First-principles data

When decomposition of adsorbed CHCOH to adsorbed COH and adsorbed CH on the Rh(111) surface is calculated with rev-vdW-DF2 (remark: this method missed its lab check; no saddle, as the path falls straight to the products), the energy of the proposed path's top above the adsorbed reactant is 0.44 eV and the energy of the proposed path's top relative to the gas-phase reactant is -3.04 eV.